We ran r²SCAN+rVV10 on silicon-doped tetragonal ZrO2 (P42/nmc) at 12.5% cation substitution, dopants stacked in consecutive adjacent cation planes normal to the polar structure's c axis (Zr28Si4O64 periodic cell, no epitaxial constraint, relaxed lattice) and found that its average QTAIM atomic charge of Si is 3.31 e, its average QTAIM atomic charge of Zr is 2.70 e and its average QTAIM atomic charge of O is -1.39 e.

We ran transition-state theory on ωB97M-V//r²SCAN+rVV10 on pyridine adsorbed on monoclinic ZrO2(-111), hydroxylated (4.5 bridging OH per nm²) (surface cell area 1.33 nm²) (remark: not checked against measurements; includes a rearrangement of the surface) and found that its Arrhenius activation energy Ea,des for desorption of the intact molecule, T = 250 °C is 1.12 eV, its decadic logarithm of the molecular desorption rate constant in s⁻¹ at 150 °C is 3.6, its decadic logarithm of the molecular desorption rate constant in s⁻¹ at 250 °C is 6.2, its decadic logarithm of the molecular desorption rate constant in s⁻¹ at 350 °C is 7.9 and its decadic logarithm of the molecular desorption rate constant in s⁻¹ at 450 °C is 9.1.

When the Mo(CO)5/Mo(110) adsorption system is calculated with r²SCAN+rVV10//rev-vdW-DF2 (remark: the same calculation in rev-vdW-DF2 missed its lab check), the formation energy (reference phases: Mo(s), CH4(g), H2O(g), H2(g)) is 5.64 eV.

When the band of the antisymmetric deformation of GeH3 bonded to Si (2 modes per cell) at the reacting site before the step GeH3* → GeH* + H2(g) (at two bonded surface atoms (Si-GeH3 and Si-H)) on otherwise H-covered Si(110) (1.3 nm² cell) is calculated with rev-vdW-DF2 (remark: not checked against measurements), the IIR per cell (E ⊥ surface) is 1.7 km/mol.